Simulation summary

Calculations on an ordered monolayer of the sulfonic acid C8H18O3S (R-SO3H → RSO3* + H*, R = octyl, H* on a surface anion) on clean α-Al2O3(1-102) surface with optB88-vdW on rev-vdW-DF2 geometries (remark: this kind of calculation missed its lab check) yield an optimal packing density in terms of energy per molecule, comparing 2.74 and 4.11 of 4.11 molecules/nm².

With LAK with a full core hole on r2SCAN geometries, we obtain for an O atom (neighbours Zn at 1.93 Å (which has 5 O), In at 2.13 Å (5 O), In at 2.23 Å (6 O), In at 2.61 Å (6 O)) in amorphous phase of In-Ga-Zn-O with 2:2:1 cation stoichiometry (defect-free, quenched sample 8, 1 eV broadening, energy scale calibrated to ZnO's measured peak) (remark: not checked against measurements; a learned potential made the glass) a X-ray absorption cross-section σ at O K-edge peak 1 of 5 of 0.82 Mb, an O K-edge XAS intensity at the top of peak 2 of 5 (as a cross section) of 0.77 Mb, a σ_abs at the 3rd of 5 O K-edge peaks of 0.71 Mb, an O K-edge NEXAFS peak height (absolute cross section, 4th of 5 peaks) of 0.51 Mb and an O K-edge NEXAFS peak height (absolute cross section, 5th of 5 peaks) of 0.40 Mb.

Calculations on HfNF3* → HfF3* + N* on the Hf/N-terminated HfN(100) surface with optB88-vdW//rev-vdW-DF2 (remark: this method puts whole depositions too far uphill) yield an energy change of the surface reaction, each species adsorbed on its own of 2.59 eV.

Calculations on a vacancy–iodine defect pair (V_Cd–I_Te) in cubic CdTe (charge -1, atom: Cd with 3 Te at 2.81 to 2.82 Å and 1 I at 2.98 Å, 3.0 Å from the defect) with HSE06 ΔSCF on r2SCAN geometries (remark: such values missed their lab check, which had only other elements) yield a Cd 3d BE shift vs. pristine crystal of 0.03 eV.

Calculations on gadolinium-doped GaN, hexagonal BN-like polymorph with planarity enforced, 33.3% cation-site doping (clamped to the wurtzite phase's (0001) plane at +3% biaxial strain, one quasi-random Ga32Gd16N48 cell) with DFT-PBEsol (remark: not checked against measurements) yield a unit-cell dimension a of 3.507 angstrom and a c-axis length of 4.960 angstrom.

With r2SCAN+rVV10, we obtain for a wurtzite AlN(0001) capacitor with short-circuited Cr(111) electrodes (8 cation planes thick, bcc Cr strained to fit the film, abrupt single-domain model) (remark: not checked against measurements; an electrode reconstructed) an out-of-plane internal field E_int in the film (positive if parallel to the polarization) of 2.3 MV/cm.

Calculations on a ligand-exchange intermediate for W(CH3)3Br2(g) + Al(CH3)3(g) → W(CH3)4Br(g) + Al(CH3)2Br(g) (doublet, with both the old and the new bonds) with ωB97X-D3(BJ) (ωB97X-V for some structures) yield an entropy minus the summed entropies of the isolated reactants, all at 1 bar and 298 K of -204.5 J/(mol K).

Calculations on an ordered monolayer of the amine C18H39N (R-NH2 → RNH2*, R = octadecyl) on adsorbate-free wurtzite-structure ZnO(10-10) (2.98 molecules per nm², 1 per cell) with rev-vdW-DF2 (remark: this kind of calculation missed its lab check) yield a monolayer thickness (top atom of the uncoated surface to top atom of the molecules, excluding H) of 13.2 angstrom.

With PBE0-D3(BJ) on r2SCAN+rVV10 geometries, we obtain for the reaction Zn-O + HCl → Zn-Cl + H-O of one molecule with one Zn-O bond in amorphous Zn2SiO4 (at one 2.04 Å bond picked for a low transition state, with the attacked Zn bonded to 5 O, and the leaving O to 1 Si and 2 Zn at angles of 104° and 125° to the bond) (remark: the same calculation in r2SCAN+rVV10 missed its lab check on reaction energies; a learned potential made the glass; other bonds change too; the search is unsure in glasses with a metal; the molecule falls apart with no barrier; includes a settling of the glass itself) an E(product) − E(empty glass) − E(free molecule) of -1.74 eV.

With r2SCAN molecular dynamics, we obtain for the recoil ejection of HfF from the surface of m-HfO2(-111) fluorinated to 18.3 F atoms/nm² (kick along the outward normal to the group HfF as a whole with ligands that it shared with its neighbours, which has 4 Hf-O, 3 Hf-F and 1 F-Hf bonds to the surface and whose Hf lies 2.72 Å below the highest atom, 1.31 nm² cell at 0 K, one trajectory after a recoil of 22.25 eV, the departing fragment being the kicked atoms with any ligands that hung on them, less any that have broken away) (remark: may be off, as the trajectory didn't conserve energy well) a restoring (binding) force on the ejecting fragment at 12.83 fs of 7.08 eV/Å, a restoring (binding) force on the ejecting fragment at 23.25 fs of 6.14 eV/Å, a restoring (binding) force on the ejecting fragment at 36.81 fs of 4.81 eV/Å, a restoring (binding) force on the ejecting fragment at 50.22 fs of 3.05 eV/Å, a restoring (binding) force on the ejecting fragment at 64.62 fs of -2.70 eV/Å and a restoring (binding) force on the ejecting fragment at 79.71 fs of 4.37 eV/Å.

With ωB97M-V/SMD//B3LYP-D4, we obtain for F⁻-mediated splitting of SiF3-OSiH3 (SiO2 model cluster) at its Si–O bond under aqueous conditions (no further explicit waters, etchant at 1 mol/L, associative path) (remark: this method missed its lab check; no saddle was found, so a constrained structure stands in for it; with so few waters the separated reactants lie too high, so the etchant seems too reactive) a G(TS2) − G(separated reactants) for the Si–O bond-breaking step at 25 °C of 33.1 kJ mol⁻¹.

With HSE06 on r2SCAN geometries, we obtain for an O atom (bonded to 4 Zn; 3.67 Å from the defect) at an O vacancy (charge +2; the missing O was bonded to 1 Ga and 2 Zn; nearest metals Ga at 1.8 Å, Zn at 2.1 Å, Zn at 2.5 Å, Zn at 3.2 Å and Zn at 3.6 Å) in amorphous Ga-Zn oxide (Ga:Zn = 1:5) (remark: such values missed their lab check; a learned potential made the glass) a NQCC C_Q for ¹⁷O of 1.58 MHz.